{"compound": "tungstenite (WS2)", "space_group": "P6_3/mmc", "system": "Ta on the W site, 2H polytype, at the measured lattice, charge -1, atom: W with 6 S at 2.40 to 2.41 Å, 3.2 Å from the defect", "method": "r2SCAN ΔSCF", "remark": "such values missed their lab check, which had only other elements", "W 4f core-level shift (CLS) referenced to the ideal bulk crystal [eV]": -0.53, "initial-state contribution to the W 4f core-level shift relative to the perfect crystal [eV]": -0.53, "screening contribution to the W 4f binding-energy shift with respect to the pristine crystal [eV]": 0.00}
{"compound": "2H-WSe2", "space_group": "P63/mmc", "system": "P on Se's site next to interstitial H, 2H polytype, at the measured lattice, charge 0, atom: W with 1 P at 2.38 Å and 5 Se at 2.52 to 2.54 Å, 2.4 Å from the defect", "method": "PBEsol ΔSCF on r2SCAN geometries", "remark": "such values missed their lab check, which had only other elements", "W 4f core-level shift (CLS) referenced to the ideal bulk crystal [eV]": -0.13}